DFT results

1. amorphous phase of InGaZnO4 (270 K/ps quench), Ga atom (neighbours O at 1.82, 1.83, 1.83 and 1.90 Å; nearest metal Zn at 2.97 Å; 4.44 Å from the defect) at an O vacancy (charge +1; the missing O was bonded to 1 In and 3 Zn; nearest metals In at 1.6 Å, Zn at 1.9 Å, Zn at 2.3 Å, Zn at 2.4 Å and Ga at 3.6 Å): r2SCAN (remark: a learned potential made the glass; this form is never the stable one in HSE06) s-orbital spin population in the atom's PAW sphere 0.004 electrons, atomic p spin population (PAW sphere) 0.007 electrons, d spin density integrated over the atom's PAW sphere 0.001 electrons